## CNTiW (space group R3m)
revPBE results
theoretical bandgap energy: 0.0 eV

## AlO3Y (space group R-3c)
TPSS results
relative energy vs. the I4/mcm polymorph: -17.05 meV per atom

## PtSe, nanosheet
DFT-PBEsol results
remark: without LO-TO splitting
highest-frequency Γ mode without LO–TO splitting: 216 cm-1

## NaP2SbSe6 (space group C2)
MACE-MPA-0+D3(BJ) (machine-learned potential) results
remark: without LO-TO splitting
highest-frequency Γ mode without LO–TO splitting: 434 cm-1